C$_{20}$H$_{28}$S$_4$ in P$\bar{1}$; rVV10 (remark: doubtful: the cell isn't fully relaxed); electron effective mass 1.40 m_e
Cd2SSe in P4/nmm; r²SCAN+rVV10; volume 21 Å³/atom
Ag$_4$SnTe$_4$ in I$\bar{4}$2m; DFT (r2SCAN); formation energy 0.0 eV/atom
CS$_2$ in Pnma, at 0.5 gigapascals; HSE06+D3; volume 27 Å³/atom
Co$_4$RhAl$_5$ in P4/mmm; PBEsol+SOC (remark: doubtful); density of states within about 0.2 eV of the Fermi level 0.459 states/eV per atom
CsPbInCl$_6$ in P312, (0001) plane strained biaxially by -1.5%; MACE-MPA-0 (machine-learned potential); volume 39 Å³/atom
Pt4S3Se3Te2 in Cm; r²SCAN+D3(BJ); shortest distance from Te to its first shell of neighbours 2.647 Å; longest distance from Te to its first shell of neighbours 2.667 Å
MnGe2 in P4/mmm, no spin; DFT (r2SCAN); volume 15 Å³/atom